Calculated properties

When H at an interstitial site near the interface between (1-100)-oriented 4H-SiC and its SiO2 overlayer (site in a-SiO2 at 1.8 Å from interface no. 1, coordinated by 1 O in the +1 state and by 1 O in the -1 state) is calculated with HSE (remark: one site in one model; the H stays a proton, with its electrons on the stack's own atoms; this method missed its lab check), the vertical (0 → -1) level relative to the valence band maximum of 4H-SiC is 2.82 eV, the ionic relaxation energy in charge state -1 after a vertical transition from charge state 0 is 1.20 eV, the vertical (-1 → 0) level relative to the valence band maximum of 4H-SiC is 0.90 eV, the ionic relaxation energy in charge state 0 after a vertical transition from charge state -1 is 0.71 eV and the mass-weighted structural difference between the equilibrium geometries in charge states 0 and -1 is 2.5 amu^½ Å.